{"formula": "Sb2AlNAs2", "sg": "P3m1", "xc": "PBEsol", "atomic volume [Å3/atom]": 22.5}
{"formula": "NbPt2Ni intermetallic", "sg": "C2/m", "xc": "PBEsol+DMFT", "largest persistent d-electron local moment in the paramagnet [μ_B]": 0.291, "largest instantaneous d-shell moment m_inst [μ_B]": 1.741, "quasiparticle mass renormalization": 1.244}
{"formula": "Al2Ga2PAs2Sb", "sg": "P1", "xc": "r2SCAN", "enthalpy of formation [eV atom⁻¹]": -0.46}
{"formula": "CaIrO3-type magnesium metasilicate", "case": "under uniaxial strain of -2% in the [010] direction", "xc": "HSE06+BSE", "refractive index at λ = 589 nm from the Bethe–Salpeter equation": 1.853, "observed": "unstrained MgSiO3 (clinoenstatite): refractive index 1.654 (at 589 nm, single listed index)"}
{"formula": "AgInZrSe3", "sg": "P21/m", "xc": "SCAN+rVV10", "atomic volume [Å3/atom]": 25.0}
{"formula": "Sr2TiGeO6", "sg": "Fm-3m", "xc": "HSE06", "remark": "doubtful: it includes the strain energy of another functional's geometry", "enthalpy of formation [eV atom⁻¹]": -2.85}
{"formula": "magnesium tin oxide (Mg3SnO)", "sg": "Pm-3m", "xc": "LDA", "softest optical mode frequency at q = 0 (negative if unstable) [1/cm]": 161.2}
{"formula": "MgSnAsSb", "sg": "R3m", "xc": "SevenNet-l3i5 (machine-learned potential)", "second-order elastic constant C44 [GPa]": 6.15, "Poisson's ratio (Hill)": 0.370, "aggregate compressional wave velocity VP [km s⁻¹]": 3.353, "speed of sound (shear waves, polycrystal) [km s⁻¹]": 1.522, "elastic Debye temperature θD [K]": 161.6}
{"formula": "tungsten titanium molybdenum selenide (W2TiMoSe8)", "sg": "Pmm2", "xc": "LDA", "remark": "doubtful: it includes the strain energy of another functional's geometry", "enthalpy of formation [eV atom⁻¹]": -0.70}
{"formula": "Li2RuIn intermetallic", "sg": "F-43m", "xc": "BEEF-vdW", "bulk modulus [GPa]": 72}
{"formula": "aluminum gallium tin iodide (AlGaSnI6)", "sg": "R3", "case": "[1-100] axis strained by +1%, remaining dimensions unchanged", "xc": "HSE06+D3(BJ)", "softest optical mode frequency at q = 0 (negative if unstable) [1/cm]": 25.00}
{"formula": "Nb6CN5", "sg": "R32", "xc": "WC", "average DOS within approximately ±0.4 eV of the Fermi level [states/eV per atom]": 0.333}
{"formula": "lithium zirconium phosphide (Li2ZrP2)", "sg": "P-3m1", "xc": "WC", "softest optical mode frequency at q = 0 (negative if unstable) [1/cm]": 180.3}
{"formula": "Ta2WAl9 intermetallic", "sg": "Fmmm", "xc": "r²SCAN-L", "average DOS within approximately ±0.4 eV of the Fermi level [states/eV per atom]": 0.314}
{"formula": "NbV5 intermetallic", "sg": "Cmmm", "xc": "HSE06", "average DOS within approximately ±0.2 eV of the Fermi level [states/eV per atom]": 1.137}
{"formula": "TiPdNiGa", "sg": "F-43m", "xc": "MACE-MPA-0 (machine-learned potential)", "atomic volume [Å3/atom]": 14.1}